Calculated properties

## Zn₂SrP₂(112̄0) surface (P3̄m1), 8.1 Å film
HSE06 hybrid DFT results
specific surface energy: 0.71 J m⁻²

## Y3AgIn5 (P31m), neutral In vacancy (9-fold site), 27-atom cell, from the pure elements
vdW-DF results
remark: doubtful: it includes the strain energy of another functional's geometry
defect formation enthalpy ΔH_f: 0.50 eV

## NiPt₅(101̄0) surface (P6̄2m), 4.1 Å film
DFT (PBEsol) results
DOS near E_F (about ±0.2 eV): 1.878 states/eV per atom
near-E_F spin polarization: -13.14 %
largest single-site spin moment (m_max): 0.757 μB

## PdPt₂Te₆, film with its surfaces parallel to the (112̄0) planes, about 10 Å thick ({10-10} on the underlying hexagonal axes), with Se for the outermost Te
DFT (PBEsol) results
average nearest-neighbor distance: 2.592 angstrom
z_max − z_min of the atomic positions: 8.629 angstrom
nearest-neighbor distance between a substituted site and the rest of the film: 2.525 angstrom

## SrAu2SiTe3Se (P1)
PET-OMat-S (machine-learned potential) results
bulk modulus B_0: 18 GPa

## RhKSe₂(112̄0) surface (R3m), 7.7 Å film
r2SCAN meta-GGA results
electron affinity χ: 3.21 eV

## GaPtCoTi (R3m), Si_{Ga} center, 1 in 8
r2SCAN meta-GGA results
substitutional energy: 0.20 eV

## FeVTa (Imma)
HSE06 hybrid DFT results
bulk modulus B_0: 254 GPa

## Bi₈PdZnRh₂ (I4/mmm)
DFT-LDA results
calculated band gap: 0.00 eV

## Co2In2SnBi (Cm)
r2SCAN-L results
calculated band gap: 0.00 eV

## Y₃Se₂S₂(001) surface (C2/m), 13.6 Å film
WC results
DOS near E_F (about ±0.2 eV): 0.266 states/eV per atom

## ZrMg₃ (P4/mmm), neutral Hᵢ center, 32-atom cell
vdW-DF-C09 results
DOS near E_F (about ±0.4 eV): 0.556 states/eV per atom

## Co₂RhFe₃ (P4/mmm)
DFT (PBEsol) results
atomic volume: 11.7 Å³ per atom

## Ruddlesden-Popper distrontium titanate, Na_{Sr} center, 1 in 10
TASK results
total magnetic moment per cell: 1 μB
largest single-site spin moment (m_max): 0.104 μB

## ZnHgMg₂Se₂S₂ (C2)
DFT (PBEsol) results
reciprocal of the direction-averaged inverse hole effective mass: 0.416 mₑ
isotropic shear modulus μ (Hill approximation): 18.78 GPa
isotropic Young's modulus in the Voigt–Reuss–Hill (VRH) scheme: 50.80 GPa
ω_max(Γ) of the simulation cell: 344.3 1/cm
excess enthalpy over a mechanical mixture of I4̄2m Mg₂HgZnSe₄ and I4̄2m Mg₂HgZnS₄: 3.404 meV/atom
ν_H: 0.352

## CoZrC (P6̄2m), neutral V_{C} center (9-fold site), 27-atom cell
HSE06 hybrid DFT results
DOS near E_F (about ±0.4 eV): 0.241 states/eV per atom
near-E_F spin polarization: 19.43 %
total magnetic moment per cell: 11.16 μB
largest single-site spin moment (m_max): 1.588 μB